Calculated properties

r2SCAN gives SrNb8O14 (space group Pbam) (for T = 300 K) a cubic forces at classical thermal displacements percent of harmonic of 14, a four phonon percent of heat carrying phonons scattering of 10 and a tunnelling percent of conductivity of 15. r2SCAN gives CuSnIrS4 (space group Imma) a highest phonon frequency of 389 cm-1, a highest longitudinal phonon frequency at gamma of 389 cm-1, a mean phonon frequency of 229 cm-1, a Debye temperature of the mean phonon frequency of 439 K, a widest phonon gap of 12 cm-1 and a zero point energy of 42.6 meV/atom. r2SCAN predicts that Sr6TaO8 (space group Fm-3m) (at 300 K) has a frequency below which heat is carried in 100 nm grains (50%) of 70 cm-1 and a frequency below which heat is carried in 100 nm grains (90%) of 313 cm-1. r2SCAN+rVV10 gives Cd2ZrF8·6H2O (space group C2/c) an isochoric specific heat at 298 K of 0.736 J/(g K). r2SCAN gives Sc3MgO (space group Pm-3m) (remark: without LO-TO splitting) a top optical phonon of 411 cm-1. r2SCAN+rVV10 and HSE06 predicts that RbVP2S7 (space group C2) (remark: signs depend on the cell's orientation) has a piezoelectric stress coefficient (e34) of 0.06 C/m² and a piezoelectric stress coefficient (e36) of -0.01 C/m². r2SCAN gives YScOSe2 (space group P4/nmm) (remark: without LO-TO splitting) a top optical phonon of 531 cm-1. HSE06 predicts that NiSiO3 (space group C2/c) has an electronic permittivity of 3.12, a refractive index of 1.77, a birefringence of 0.046, a reflectance below the gap of 0.077 and an electronic polarisability of 5.31 Å³ per formula unit. r2SCAN gives LaMg7Zn5 (space group Imm2) a plasma energy of 4.5 eV, a root mean square Fermi speed of 0.75 ×10⁶ m/s, a states of both spins at Fermi level of 0.27 per eV per atom, an electron phonon coupling lambda of 0.25, a transport electron phonon coupling of 0.25 and a phonon energy below which half of the transport coupling lies of 13 meV. r2SCAN + SOC gives holes in V2O5 (space group Fdd2) (remark: The holes are so heavy that they may hop rather than move in bands, which the calculation assumes) a Seebeck coefficient at 600 K (doping 1e+18 per cm³) of 839 μV/K, a Seebeck coefficient at 600 K (doping 1e+19 per cm³) of 641 μV/K, a Seebeck coefficient at 600 K (doping 1e+20 per cm³) of 442 μV/K and a Seebeck coefficient at 600 K (doping 1e+21 per cm³) of 243 μV/K. r2SCAN+U gives NiCo4VS8 (space group R3m) (remark: without LO-TO splitting) a top optical phonon of 444 cm-1. r2SCAN + SOC predicts that TiNiGe (space group Pnma) (remark: The undoped crystal's own electrons and holes change the coefficient by 10 μV/K or more up to 10²¹ per cm³ at 300 K, up to 10²¹ at 600 K and up to 10²¹ at 900 K, and the second set's often at heavier doping and lower temperature too. Those values, of which some even have their sign reversed, hang on the overlap, and on giving electrons and holes the same relaxation time. HSE06 gives these bands no gap) has a undoped Seebeck coefficient (a, 300 K) of 21 μV/K, a undoped Seebeck coefficient (a, 600 K) of -3 μV/K, a undoped Seebeck coefficient (a, 900 K) of -30 μV/K, a undoped Seebeck coefficient (b, 300 K) of -28 μV/K, a undoped Seebeck coefficient (b, 600 K) of -21 μV/K and a undoped Seebeck coefficient (b, 900 K) of -8 μV/K. In the lab, Ni (Fm-3m) shows a resistivity of 6.85 μΩ cm (298 K, conductivity). PBEsol predicts that fcc Ni has a phonon-limited resistivity at 300 K of 2 μΩ cm. r2SCAN gives BaZnO2 (space group P3121) a mean linear thermal expansion (1000 K) of 11.3 ppm/K. r2SCAN predicts that YMgScS4 (space group Imma) has a highest phonon frequency of 396 cm-1, a highest longitudinal phonon frequency at gamma of 396 cm-1, a mean phonon frequency of 218 cm-1, a Debye temperature of the mean phonon frequency of 419 K, a widest phonon gap of 0 cm-1 and a zero point energy of 40.6 meV/atom. r2SCAN gives GdSF (space group P4/nmm) a vibrational free energy (50 K) of 39 meV/atom, a vibrational free energy (100 K) of 37 meV/atom, a vibrational free energy (200 K) of 22 meV/atom, a vibrational free energy (298 K) of -2 meV/atom, a vibrational free energy (600 K) of -119 meV/atom and a vibrational free energy (1000 K) of -332 meV/atom. r2SCAN predicts that Y2(SeO4)3 (space group R-3c) (remark: has imaginary modes) has a most imaginary phonon frequency of -41 cm-1 and a highest phonon frequency of 1004 cm-1. HSE06 + SOC predicts that RhAs3 (space group Im-3) has a undoped carriers of each sign (300 K) of 7.9e+17 per cm³, a undoped carriers of each sign (600 K) of 5.3e+18 per cm³ and a undoped carriers of each sign (900 K) of 1.5e+19 per cm³. r2SCAN+rVV10 predicts that Ba3In2P4 (space group C2/c) (for T = 300 K) has a frequency below which heat is carried (50%) of 30 cm-1 and a frequency below which heat is carried (90%) of 89 cm-1. r2SCAN predicts that GdScO3 (space group Imma) (remark: has imaginary modes) has a most imaginary phonon frequency of -123 cm-1 and a highest phonon frequency of 713 cm-1. r2SCAN and HSE06 predicts that Cu(NO3)2 (space group Pmn21) has a static permittivity of 4. r2SCAN gives Ca2Zn2P3 (space group C2/m) a rms displacement at 298 K (P, a) of 0.085 Å, a rms displacement at 298 K (P, b) of 0.087 Å and a rms displacement at 298 K (P, c) of 0.081 Å. HSE06 + SOC predicts that hole carriers in ZnWO4 (space group P21/c) has a Seebeck coefficient at 300 K (doping 1e+18 per cm³) of 465 μV/K, a Seebeck coefficient at 300 K (doping 1e+19 per cm³) of 271 μV/K, a Seebeck coefficient at 300 K (doping 1e+20 per cm³) of 109 μV/K and a Seebeck coefficient at 300 K (doping 1e+21 per cm³) of 51 μV/K. r2SCAN+U gives inverse weberite ZnFeF5·2H2O a rms displacement along one axis at 0 K (Zn) of 0.045 Å, a rms displacement along one axis at 0 K (Fe) of 0.040 Å, a rms displacement along one axis at 0 K (O) of 0.079 Å, a rms displacement along one axis at 0 K (H) of 0.151 Å and a rms displacement along one axis at 0 K (F) of 0.067 Å.